According to rev-vdW-DF2, one Au atom on free-standing monolayer 1H-TaS2 with O in place of one S of the upper face (where it lands from below) (remark: the same calculation in r2SCAN+rVV10 missed its lab check) has an atom height above the monolayer mid-plane of -2.96 Å.
According to BEEF-vdW on rescaled rev-vdW-DF2 geometries, a substitutional P atom in the top layer of Mo(100) (remark: the same calculation in rev-vdW-DF2 missed its lab check on pure metals; metastable, as the impurity lies lower away from the site) has a P-on-Mo defect formation energy E_f (chemical potentials: gas-phase PH3 − 3/2 H2 for P, elemental solid for Mo) of -2.24 eV and a segregation energy E_seg with respect to the same type of site at a depth of 4.6 Å (negative if this site is favoured) of -2.55 eV.
At the r²SCAN level, a vacancy of Ga next to interstitial H in InGaZnO4 (P2/m) (with its cations ordered, net spin 1 μB at charge +1 and 0 μB at charge 0) (remark: one charge is never the lowest (negative U); the spin is unsure) shows a mass-weighted lattice relaxation ΔQ between the +1 and 0 charge states of 3.38 amu^½ Å and a largest atomic displacement between the +1 and 0 charge states of 0.28 Å.
At the ωB97X-D3(BJ) level, an intermediate in the gas-phase ligand metathesis CuCl + AlH3 → CuH + AlH2Cl (singlet, with both the old and the new bonds, off the path) shows a scissile Cu–Cl bond distance of 2.25 Å, a Cu-Cl Mayer bond order (bond broken by the reaction) of 0.53, a scissile Al–H bond distance of 1.82 Å, an Al-H Mayer bond order (bond broken by the reaction) of 0.47, a r(Cu–H) for the bond made in the reaction of 1.61 Å and a Mayer bond order of the Cu–H bond formed in the reaction of 0.51.
At the PBE0-D3(BJ)//ωB97X-D3(BJ) level, the gas-phase dissociative ionization e⁻ + SiMe3Br → SiMe3⁺ + Br + 2 e⁻ (remark: not checked against measurements) shows a minimum energy thermochemically required for the reaction at 0 K of 10.49 eV.
According to r²SCAN + defect scattering theory, Pt2Si (I4/mmm) (remark: not checked against measurements; spin-orbit coupling would change it) has a ρ0 per at.% excess Pt (dilute limit, Si vacancies) of 7.96 micro-ohm cm.
At the HSE06 on r²SCAN geometries level, an In atom (neighbours O at 2.07, 2.12, 2.16, 2.26, 2.29 and 2.52 Å; nearest metal Ga at 2.90 Å; 4.47 Å from the defect) at an O vacancy (charge +1; the missing O was bonded to 3 Ga; nearest metals Ga at 1.6 Å, Ga at 1.8 Å, Ga at 2.1 Å, Ga at 3.2 Å and Ga at 3.9 Å) in In-Ga-O in the amorphous phase (In:Ga at. ratio 1:5) (remark: a learned potential made the glass; this form is never the stable one in HSE06) shows a s contribution to the local spin moment in the PAW sphere of 0.001 electrons, a p-electron spin moment of the atom within its PAW sphere of 0.001 electrons and a d-projected spin population within the atomic PAW sphere of 0.001 electrons.
At the HSE level, an O vacancy with added 2 H near the interface of amorphous Al2O3 on β-Ga2O3(-201) (1.1 Å into the amorphous Al2O3 from interface 1) (remark: one site in one model; shallow levels aren't counted; the passivant doesn't stay bonded at the defect; a nearby site is lower; a lower state of another sort isn't counted; includes a wider rearrangement of the stack; its depth differs with its charge) shows a stable charge with the Fermi level at the VBM of β-Ga2O3 of 4 e and a stable charge with the Fermi level at the CBM of β-Ga2O3 of 2 e.
At the r²SCAN+rVV10 level, GaN (wurtzite), Mg content 8.33% and Hf content 8.33% of cation sites ((0001) film at 0% biaxial strain, one quasi-random Ga40Mg4Hf4N48 cell, single domain) (remark: not checked against measurements) shows an elastic tensor component C11 of 324 GPa, an elastic tensor component C12 of 136 GPa, an elastic tensor component C13 of 107 GPa, an elastic tensor component C33 of 323 GPa and an elastic tensor component C44 of 86 GPa.
According to optB88-vdW//rev-vdW-DF2, Al-terminated RuAl(100) with an adlayer of Cl atoms (1.07 nm² cell) (remark: not checked against measurements; at best metastable in rev-vdW-DF2; a forced packing, past saturation; lies above a mixture of thinner and denser layers in rev-vdW-DF2) has an E_f per adsorbate at 13.0 nm⁻² (average, referenced to Cl2(g)) of -1.56 eV.
At the scalar-relativistic PBE0 level, an isolated neutral Pt–Pt atom pair (lowest electronic state found, relative to the separate atoms) (remark: not checked against measurements; lacks spin-orbit coupling, which matters here) shows an energy relative to the separated atoms at R = 1.2 Å of 126.9 eV, an energy relative to the separated atoms at R = 1.3 Å of 80.25 eV, an energy relative to the separated atoms at R = 1.4 Å of 49.29 eV, an energy relative to the separated atoms at R = 1.5 Å of 29.64 eV, an energy relative to the separated atoms at R = 1.6 Å of 17.10 eV and an energy relative to the separated atoms at R = 1.8 Å of 3.960 eV.
At the scalar-relativistic PBE0 level, a neutral Cr atom interacting with a neutral W atom in vacuum (lowest electronic state found, relative to the separate atoms) (remark: not checked against measurements; lacks spin-orbit coupling, which matters here) shows an energy relative to the separated atoms at R = 1 Å of 120.9 eV, an energy relative to the separated atoms at R = 1.1 Å of 69.58 eV, an energy relative to the separated atoms at R = 1.2 Å of 39.11 eV, an energy relative to the separated atoms at R = 1.3 Å of 21.03 eV, an energy relative to the separated atoms at R = 1.4 Å of 10.59 eV and an energy relative to the separated atoms at R = 1.5 Å of 4.851 eV.
At the r²SCAN+rVV10 on rescaled rev-vdW-DF2 geometries level, P in place of one Mo atom 4.6 Å below the Mo/Si-terminated tetragonal MoSi2(110) surface (P relaxes off the site) (remark: the same calculation in rev-vdW-DF2 missed its lab check on pure metals) shows a P-on-Mo defect formation energy E_f (chemical potentials: gas-phase PH3 − 3/2 H2 for P, elemental solid for Mo) of 5.03 eV.
At the GGA-PBEsol level, H at the [1-100](11-24) STGB in hcp Ru (tilt axis [1-100], boundary plane (11-24)) (one solute atom per 0.65 nm²) (remark: only its sign in r2SCAN was checked against measurements) shows a ΔW_sep per solute atom (Rice-Wang), solute at the most stable site of either fracture surface, negative for embrittlement of -0.44 eV.
At the rev-vdW-DF2 level, MoOCl3 adsorbed on Mo/N-terminated β-Mo2N(001) shows a nearest-neighbor distance from adsorbate Mo to surface Mo of 2.78 Å, a shortest Cl–Mo bond length between adsorbate and surface of 2.47 Å, a shortest O–Mo bond length between adsorbate and surface of 2.01 Å, a longest molybdenum-chlorine bond length in the adsorbate of 2.49 Å and a d(Mo–O) in the adsorbate of 1.82 Å.
According to RPBE on r²SCAN+rVV10 geometries, (001)-oriented polar orthorhombic Hf0.5Zr0.5O2 (space group Pca2_1) between short-circuited (110)-oriented molybdenum electrodes (8 cation planes thick, ordered alloy, bcc Mo strained to fit the film, abrupt single-domain model, polarization counted from cubic fluorite, with 1/2 N added for each outermost cation at its top interface) (remark: not checked against measurements) has a difference in average electron barrier height of the two interfaces (polarization up minus down) of 0.10 eV and a Eup − E_down per unit area of -0.16 J m-2.
At the rev-vdW-DF2 level, the reaction Al(N(CH3)2)F* → AlF* + N(CH3)2* on Al/Rh-terminated RhAl(110) (remark: this method puts whole depositions too far uphill) shows a reaction energy at infinite separation of the adsorbed species of 0.43 eV.
At the r²SCAN+rVV10 level, one triplet O2 molecule in amorphous-phase SiO2 (at one cell's bottleneck, in a ring of 8 Si and 8 O atoms, centred 2.06 Å from the nearest atom of the undisturbed glass, closest contact O to O 2.56 Å, at the transition state) (remark: a learned potential made the glass; the search can miss sites where the gas takes an electron or reacts) shows a total Bader charge of the molecule of -0.02 e, an integrated spin density on the molecule divided by the free-molecule value of 0.98, an intramolecular bond distance of 1.223 Å, a max. atomic displ. (host atoms) of 0.49 Å and a glass strain energy of 0.40 eV.
At the HSE level, Ta on Si's site in diamond cubic Si (Fd-3m) (charge -1, spin 1, about Td symmetry) shows a net spin magnetization summed over all Si sites of 0.76 electrons and a net spin magnetization summed over all Ta sites of 1.25 electrons.
According to r²SCAN, a rhodium substitutional (RhGe) in diamond-cubic Ge (charge -1) (remark: rough, as its electronic state depends on the k-points) has an on-site IFC of Rh (softest axis) of 13.2 eV/Å², an intermediate principal on-site spring constant k_mid of rhodium of 13.4 eV/Å² and a largest eigenvalue of the on-site force-constant matrix of Rh of 19.1 eV/Å².
At the ωB97M-V//ωB97X-D3(BJ) level, the gas-phase dissociation Zn(NHtBu)2⁺ → Zn(NHtBu)⁺ + NHtBu (remark: not checked against measurements) shows a reaction energy for dissociation at 0 K of 3.21 eV.
At the DFT-LDA level, barium-doped tetragonal ZrO2 (space group P42/nmc) with Ba on 3.12% of its cation sites and compensating vacancies on 1.56% of its O sites (clamped to the polar phase's (001) plane at -2% biaxial strain, in its own lowest orientation, one quasi-random Zr31BaO63 cell) (remark: not checked against measurements) shows a smallest pseudocubic lattice constant of 4.917 Å, an intermediate pseudo-cubic cell parameter of 5.127 Å and a largest pseudocubic lattice parameter of 5.155 Å.
At the B2GP-PLYP-D3(BJ)//ωB97X-D3(BJ) level, the gas-phase dissociative electron attachment e⁻ + MoO2(NEtMe) → MoO(NEtMe)⁻ + O (remark: not checked against measurements; spin-contaminated) shows a minimum energy thermochemically required for the reaction at 0 K of 6.14 eV.
At the ωB97M-V/C-PCM//B3LYP-D4 level, aqueous Si–N cleavage in a silicon nitride cluster model (ring Si(OH)2NH(SiH2NH)3, site Si(OH)2-NH, etchant HF) (3 further explicit waters, etchant at 1 mol/L, associative path) (remark: this method missed its lab check; the change with temperature is unreliable; ωB97M-V's Si-N barriers are far below those from measured etch rates) shows a log10 of the Eyring rate constant per bond (s⁻¹) at 80 °C and 1 M etchant of 3.7.